compound, space group, theory, result
BiCoPtO6, P-31c, r2SCAN+U, average atomic basin volume of bismuth from Bader analysis 14.6 Å³; average atomic basin volume of cobalt from Bader analysis 7.0 Å³; average atomic basin volume of platinum from Bader analysis 11.8 Å³; average atomic basin volume of oxygen from Bader analysis 11.4 Å³
monoclinic KMg₆(P₃O₁₀)(P₂O₇)₂, P2₁/m, r²SCAN, average atomic basin volume of potassium from Bader analysis 18.7 Å³; average atomic basin volume of magnesium from Bader analysis 4.9 Å³; average atomic basin volume of phosphorus from Bader analysis 2.7 Å³; average atomic basin volume of oxygen from Bader analysis 14.8 Å³
FeCuSb4, P2/m, r²SCAN, average atomic basin volume of iron from Bader analysis 13.5 Å³; average atomic basin volume of copper from Bader analysis 14.7 Å³; average atomic basin volume of antimony from Bader analysis 26.3 Å³
KNa6Au4, P-6m2, r²SCAN, average atomic basin volume of potassium from Bader analysis 27.6 Å³; average atomic basin volume of sodium from Bader analysis 11.0 Å³; average atomic basin volume of gold from Bader analysis 49.3 Å³
trigonal U₂N₂Se, P3̄m1, r²SCAN, average atomic basin volume of uranium from Bader analysis 18.3 Å³; average atomic basin volume of nitrogen from Bader analysis 13.1 Å³; average atomic basin volume of selenium from Bader analysis 26.8 Å³
ZrPd5Au2, Pbam, r²SCAN, average atomic basin volume of zirconium from Bader analysis 12.2 Å³; average atomic basin volume of palladium from Bader analysis 16.0 Å³; average atomic basin volume of gold from Bader analysis 18.3 Å³
orthorhombic SrAg₃In, Imma, r²SCAN, average atomic basin volume of strontium from Bader analysis 20.7 Å³; average atomic basin volume of silver from Bader analysis 25.1 Å³; average atomic basin volume of indium from Bader analysis 25.2 Å³
orthorhombic La₄AuN₂, Cmcm, r²SCAN, average atomic basin volume of lanthanum from Bader analysis 24.1 Å³; average atomic basin volume of gold from Bader analysis 35.9 Å³; average atomic basin volume of nitrogen from Bader analysis 17.3 Å³